DFT results

r²SCAN gives Ti₂AuC (titanium gold carbide) in R3̄m a mean interband ε2 from 800 to 2500 nm of 49.
r2SCAN+U+rVV10 gives NiMn₅Cl₁₂ (nickel manganese chloride) in C2/m an energy above hull of 5 meV/atom and a density of 3.13 g/cm³.
r²SCAN gives CrB₂ (chromium boride) in R3̄m a magnetic moment of 0.00 μB/atom.
r²SCAN predicts that SrY3S4 in Cmmm has a unscreened plasma energy of free electrons of 5.03 eV, a least unscreened plasma energy over polarisations of 4.83 eV, a lowest plasmon of 2.63 eV, a width of clear window above plasmon of 1.30 eV, a plasmonic quality −ε1/ε2 at 633 nm of 3.1 and a sunlight absorbed by an opaque piece of 30 %.